Calculated properties

| Compound | Symmetry | Theory | Electron effective mass [electron masses] |
|---|---|---|---|
| K3Pa2NpN6 | C2/m | r2SCAN | 14.00 |
| bismuth indium tin selenide Bi3InSn2Se8 | C2/m | HSE06+SOC | 0.16 |
| cesium calcium nickel fluoride Cs5CaNi4F15 | P6_3/mmc | r2SCAN+U | 43.00 |
| Ba2ScO3F | P4/nmm | r2SCAN | 0.69 |
| C3H10CdNO7P | Cc | r2SCAN+rVV10 | 1.30 |
| CuGeSiP3 | Cm | HSE06+SOC | 0.31 |
| SnF4 | P21/c | r2SCAN+rVV10 | 0.63 |
| LaCsTeBr2 | Cmcm | r2SCAN+rVV10 | 0.44 |
| intermetallic Rb2CdPb | Cmcm | r2SCAN | 0.54 |
| AlCrF6 | R-3 | r2SCAN+U | 5.10 |
| rubidium strontium dysprosium chloride RbSrDyCl6 | P-31c | r2SCAN+rVV10 | 4.70 |
| Sr4AlTaO8 | Cmmm | r2SCAN | 1.20 |
| SrKPO4 | Pnma | r2SCAN | 0.48 |
| CH7F5N4Zr | Pnma | r2SCAN+rVV10 | 16.00 |
| RbBaAsS4 | P21/m | r2SCAN+rVV10 | 0.92 |
| Al5P3Se3 | Pmm2 | r2SCAN | 0.41 |